Pt<sub>2</sub>CuAl [Fm-3m, cubic]; r2SCAN; density of states within about 0.2 eV of the Fermi level: 0.439 states/eV per atom; mean Fermi velocity: 6.605 10⁵ m/s; energy relative to the P4/mmm structure: 39.46 meV/atom
Y<sub>2</sub>Co<sub>2</sub>In [Immm, orthorhombic]; HISS (remark: doubtful: the cell isn't fully relaxed); volume: 21.6 Å³/atom